Computed values

Hf2OS3 in P2_1/m, carriers: electrons; HSE; limited electron m*_DOS (HSE06) 0.78 m0